First-principles data

formula, symmetry, case, method, remark, result, experiment
Zr3SnSe2Te6, P2/m, -, r²SCAN+rVV10, -, mass per unit volume 5.954 g/cm3; mean distance to the closest neighbouring atom 2.827 angstrom; a-axis length 9.615 angstrom; lattice parameter b 3.925 angstrom; length of lattice vector c 9.737 angstrom; lattice parameter β (conventional cell) 92.95 degrees, -
CaFeF₅, No. 71, -, r2SCAN, -, mass per unit volume 3.057 g/cm3; mean distance to the closest neighbouring atom 1.959 angstrom; a-axis length 3.863 angstrom; lattice parameter b 6.557 angstrom; length of lattice vector c 8.190 angstrom; average distance from the Fe site to its 6 nearest neighbors 1.924 angstrom, CaFeF5 (P21/c): density = 3.22 g/cm³
BaSr₂Ca₃O₆, No. 5, -, HSE06, -, mass per unit volume 3.811 g/cm3; mean distance to the closest neighbouring atom 2.294 angstrom; a-axis length 10.74 angstrom; lattice parameter b 5.984 angstrom; length of lattice vector c 7.171 angstrom; lattice parameter β (conventional cell) 90.32 degrees, -
In₂HfC, No. 194, -, r2SCAN, -, mass per unit volume 9.443 g/cm3; mean distance to the closest neighbouring atom 2.566 angstrom; a-axis length 3.279 angstrom; length of lattice vector c 15.87 angstrom; average distance from the Hf site to its 12 nearest neighbors 3.231 angstrom, -
Sr₃Zn₃SeTeS₄, No. 5, -, HSE06, -, mass per unit volume 4.460 g/cm3; mean distance to the closest neighbouring atom 2.655 angstrom; a-axis length 7.487 angstrom; lattice parameter b 12.01 angstrom; length of lattice vector c 13.25 angstrom; lattice parameter β (conventional cell) 97.00 degrees, -
Li₂SiSeO₆, No. 146, -, HSE06, -, mass per unit volume 3.983 g/cm3; mean distance to the closest neighbouring atom 1.812 angstrom; a-axis length 4.696 angstrom; length of lattice vector c 14.21 angstrom; average distance from the Se site to its 6 nearest neighbors 1.784 angstrom, -
Fe₃Ge, No. 221, +2% uniaxial strain parallel to [001], PBEsol, -, mass per unit volume 8.632 g/cm3; mean distance to the closest neighbouring atom 2.514 angstrom; minimum distance from Ge to its nearest neighbors 2.514 angstrom; d_max from Ge to its first coordination shell 2.550 angstrom; mean strain normal to the load axis -0.802 %, -
NbAl₂, No. 181, -, r2SCAN, -, mass per unit volume 4.841 g/cm3; mean distance to the closest neighbouring atom 2.721 angstrom; a-axis length 5.004 angstrom; length of lattice vector c 6.968 angstrom; average distance from the Nb site to its 10 nearest neighbors 2.822 angstrom, -
SiSe2, Fd-3m, -, r2SCAN, -, mass per unit volume 2.118 g/cm3; mean distance to the closest neighbouring atom 2.279 angstrom; a-axis length 10.53 angstrom; average distance from the Se site to its 2 nearest neighbors 2.279 angstrom, SiSe2 (phase not stated): density = 3.665 g/cm³
In4Al3As4P3, R3m, -, r2SCAN, -, mass per unit volume 4.452 g/cm3; mean distance to the closest neighbouring atom 2.496 angstrom; a-axis length 4.122 angstrom; length of lattice vector c 70.94 angstrom; average distance from the P site to its 4 nearest neighbors 2.511 angstrom, -
VN₄, No. 2, -, r2SCAN, not the ground state, mass per unit volume 4.159 g/cm3; mean distance to the closest neighbouring atom 1.489 angstrom; a-axis length 3.032 angstrom; lattice parameter b 3.811 angstrom; length of lattice vector c 4.084 angstrom; average distance from the V site to its 6 nearest neighbors 2.127 angstrom, -
BaScLiTe₃, No. 11, -, HSE06, -, mass per unit volume 5.028 g/cm3; mean distance to the closest neighbouring atom 2.912 angstrom; a-axis length 9.052 angstrom; lattice parameter b 4.414 angstrom; length of lattice vector c 9.869 angstrom; lattice parameter β (conventional cell) 106.7 degrees, -
BaPbGe₂O₆, No. 225, -, r2SCAN, -, mass per unit volume 8.309 g/cm3; mean distance to the closest neighbouring atom 2.102 angstrom; a-axis length 7.765 angstrom; average distance from the Ba site to its 12 nearest neighbors 2.745 angstrom, -
CdZrF6, P-31c, -, r2SCAN, -, mass per unit volume 4.169 g/cm3; mean distance to the closest neighbouring atom 2.046 angstrom; a-axis length 5.344 angstrom; length of lattice vector c 10.23 angstrom; average distance from the Cd site to its 6 nearest neighbors 2.231 angstrom, -
CsTl₂TaSe₄, No. 121, -, PBEsol, -, mass per unit volume 6.575 g/cm3; mean distance to the closest neighbouring atom 2.736 angstrom; a-axis length 7.825 angstrom; length of lattice vector c 8.566 angstrom; average distance from the Cs site to its 14 nearest neighbors 3.829 angstrom, -
LaSc₃O₆, No. 148, -, HSE06, -, mass per unit volume 4.390 g/cm3; mean distance to the closest neighbouring atom 2.105 angstrom; a-axis length 5.686 angstrom; length of lattice vector c 14.99 angstrom; average distance from the La site to its 6 nearest neighbors 2.407 angstrom, -
Na₂MgH₄, No. 139, -, PBEsol, -, mass per unit volume 1.436 g/cm3; mean distance to the closest neighbouring atom 2.017 angstrom; a-axis length 3.779 angstrom; length of lattice vector c 12.04 angstrom; average distance from the Na site to its 9 nearest neighbors 2.597 angstrom, -
BiSbSe₃, No. 12, -, PBEsol, -, mass per unit volume 7.008 g/cm3; mean distance to the closest neighbouring atom 2.696 angstrom; a-axis length 17.46 angstrom; lattice parameter b 4.066 angstrom; length of lattice vector c 7.670 angstrom; lattice parameter β (conventional cell) 98.84 degrees, -
SO₂, No. 136, -, r²SCAN+D3(BJ), -, mass per unit volume 3.486 g/cm3; mean distance to the closest neighbouring atom 1.934 angstrom; a-axis length 4.615 angstrom; length of lattice vector c 2.865 angstrom; smallest separation between any sulfur atom and another atom 1.934 angstrom, SO2 (phase not stated): density = 1.928 g/cm³ (82 K)
Fe3In4, C2/m, -, r2SCAN, -, mass per unit volume 7.645 g/cm3; mean distance to the closest neighbouring atom 2.643 angstrom; a-axis length 12.70 angstrom; lattice parameter b 4.298 angstrom; length of lattice vector c 5.352 angstrom; lattice parameter β (conventional cell) 111.2 degrees, -
Mn₆FeGaC₂, No. 225, -, PBEsol, doubtful, mass per unit volume 7.334 g/cm3; mean distance to the closest neighbouring atom 2.050 angstrom; a-axis length 7.571 angstrom, -
TiSeHBr, No. 160, -, r²SCAN+D3(BJ), -, mass per unit volume 5.166 g/cm3; mean distance to the closest neighbouring atom 2.286 angstrom; a-axis length 3.387 angstrom; length of lattice vector c 20.16 angstrom; average distance from the Ti site to its 3 nearest neighbors 1.956 angstrom, -
Li2AlBSe4, I-4, -, PBEsol, -, mass per unit volume 3.763 g/cm3; mean distance to the closest neighbouring atom 2.229 angstrom; a-axis length 5.773 angstrom; length of lattice vector c 9.733 angstrom; average distance from the Li site to its 4 nearest neighbors 2.547 angstrom, -
FeNi₅, No. 189, -, PBEsol, -, mass per unit volume 9.202 g/cm3; mean distance to the closest neighbouring atom 2.452 angstrom; a-axis length 4.265 angstrom; length of lattice vector c 4.001 angstrom; average distance from the Fe site to its 12 nearest neighbors 2.463 angstrom, -
GdF3, P63/m, -, PBEsol, -, mass per unit volume 6.388 g/cm3; mean distance to the closest neighbouring atom 2.305 angstrom; a-axis length 5.951 angstrom; length of lattice vector c 3.632 angstrom; average distance from the Gd site to its 9 nearest neighbors 2.344 angstrom, GdF3 (Pnma): density = 7.047 g/cm³
PdIn₄, No. 88, -, PBEsol, -, mass per unit volume 8.300 g/cm3; mean distance to the closest neighbouring atom 2.755 angstrom; a-axis length 6.068 angstrom; length of lattice vector c 12.30 angstrom; average distance from the Pd site to its 8 nearest neighbors 2.759 angstrom, -
Pt₂Ni₃CoAl₆, No. 38, -, r2SCAN, -, mass per unit volume 8.644 g/cm3; mean distance to the closest neighbouring atom 2.506 angstrom; a-axis length 2.951 angstrom; lattice parameter b 5.809 angstrom; length of lattice vector c 17.64 angstrom; average distance from the Co site to its 14 nearest neighbors 2.673 angstrom, -
Cu2CdSnS2Se2, Amm2, -, HSE06, -, mass per unit volume 5.214 g/cm3; mean distance to the closest neighbouring atom 2.412 angstrom; a-axis length 8.128 angstrom; lattice parameter b 8.126 angstrom; length of lattice vector c 11.19 angstrom, -
Zr₈Pt₄Zn₃Hg, No. 71, -, PBEsol, -, mass per unit volume 10.93 g/cm3; mean distance to the closest neighbouring atom 2.870 angstrom; a-axis length 6.108 angstrom; lattice parameter b 7.955 angstrom; length of lattice vector c 11.92 angstrom; average distance from the Pt site to its 12 nearest neighbors 2.951 angstrom, -
TaRu₂Al₂Ge, No. 139, -, r2SCAN, -, mass per unit volume 9.876 g/cm3; mean distance to the closest neighbouring atom 2.575 angstrom; a-axis length 4.221 angstrom; length of lattice vector c 19.24 angstrom; average distance from the Ru site to its 8 nearest neighbors 2.556 angstrom, -
CdHfO₃, No. 148, -, PBEsol, -, mass per unit volume 8.658 g/cm3; mean distance to the closest neighbouring atom 2.076 angstrom; a-axis length 5.499 angstrom; length of lattice vector c 14.89 angstrom; average distance from the Cd site to its 6 nearest neighbors 2.343 angstrom, -
In3B2P5, R-3m, -, r2SCAN, -, mass per unit volume 4.391 g/cm3; mean distance to the closest neighbouring atom 2.418 angstrom; a-axis length 3.321 angstrom; length of lattice vector c 61.87 angstrom; average distance from the B site to its 6 nearest neighbors 2.620 angstrom, -